Within PET-OMat-S+D3(BJ) (machine-learned potential), a neutral Se vacancy (site 1 of 6) in Hf4SSe6Te [Pm] (24-atom cell, from the pure elements) is found to have a defect formation energy of 3.66 eV.
Within r²SCAN+rVV10, a neutral N vacancy (site 1 of 4) in Sc2InAlN4 [Pmm2] (32-atom cell, from the pure elements) (remark: doubtful: it includes the strain energy of another functional's geometry) is found to have a defect formation energy of 3.21 eV.